DFT results

r2SCAN meta-GGA run on Bi4TeSO12 in C222 (remark: doubtful: the cell and its end members may not have kept one structure) finished: energy relative to the composition-weighted average of Bi₂TeO₆ and Bi₂SO₆ in their Ccce forms = 24.82 meV/atom